First-principles data

With RPBE, we obtain for substitutional C (on Si) at the (101) twin interface in Strukturbericht C54 TiSi2 (1.24 at./nm² of solute, a < b < c) (remark: not checked against measurements) a lowest segregation energy relative to the same kind of site in bulk TiSi2 (negative if bound) of -1.51 eV.